Computed values

Formula, Symmetry, System, Functional, Remark, Calculated bandgap energy [eV]
Li9BiSb2, "Immm, orthorhombic", "+1.5% (001) biaxial strain, out-of-plane dimension fixed", evGW@r2SCAN, "doubtful: the k-mesh, or the interpolation on it, may be too coarse", 1.11
Zn5SeTe4, Cm, +3% uniaxial strain along [001], GW (G₀W₀@r2SCAN), -, 2.15